Simulation summary

r2SCAN gives the (110) surface of ScInN2 (P4/mmm) (6.8 Å film) a mean NN distance of 2.245 Å, a vertical distance between the film's topmost and bottommost nuclei of 4.631 Å and a minimum interatomic distance of 2.194 Å.
SevenNet-l3i5 (machine-learned potential) gives PtNiSn2 (#58) a modulus of rigidity (Hill average) of 28.63 GPa and a Hill Young's modulus E_H of 79.46 GPa.